First-principles data

Task: estimate the DFT (r2SCAN) result for Ag_Cu in orthorhombic Zr2CuP [Amm2] (1 in every 7 substituted).
Answer: lattice constant a 3.689 Å, lattice constant b 3.733 Å, lattice constant c 10.07 Å, mean distance from the doped site to its 2 nearest neighbours 2.499 Å and change in volume per atom 1.451 %

Q: What does DFT (r2SCAN) give for trigonal Ga2AlN3 [P3m1]?
A: The lattice constant a is 3.160 Å and the lattice constant c is 15.39 Å.